Calculated properties

Q: What does HISS give for a (111)-cut slab of Ir3Rh (~9 Å thick, outermost Rh replaced by Fe) (remark: doubtful)?
A: The DOS within ~0.2 eV of E_F is 0.583 states/eV per atom.